{"compound": "wurtzite-kesterite Ag2S4SiZn", "system": "under uniaxial strain of +1.5% in the [001] direction", "method": "PBEsol+D3", "m_e* [m_e]": 0.20}
{"compound": "CrMg4STe4", "space_group": "I-4", "method": "DFT-PBEsol", "ΔH_f [eV per atom]": -0.66}
{"compound": "Al3Ga3P4Sb2", "space_group": "P3m1", "method": "DFT-PBEsol", "bulk modulus K [GPa]": 69}
{"compound": "tetragonal O3W", "space_group": "P4/ncc", "system": "under uniaxial strain of +0.75% in the [001] direction", "method": "TPSSh", "onset of the high-absorption region (α ≥ 10/μm) [eV]": 2.663, "real part of the complex refractive index at 589 nm": 2.836, "real part of the complex refractive index at 193 nm": 1.440, "optical constant k at λ = 193 nm": 1.722, "experimental value": "unstrained O3W (P21/c): refractive index 2.5 (single crystal, 298 K, mean of principal indices, modified Chaulnes method)"}